Simulation summary

Y-substituted polar orthorhombic Hf0.5Zr0.5O2 with Y on 6.25% of cation sites and 1.56% of the O sites vacant to compensate it, (111) film, -1% biaxial strain, Hf15Zr15Y2O63 SQS cell, homogeneous polarization switching via the tetragonal phase
functional: PBEsol
remark: not checked against measurements
relative energy of the reversed state (initial state = 0, dopants not redistributed): 16.9 meV per formula unit
spontaneous polarization P_s (half the switched charge along c): 51.1 μC/cm²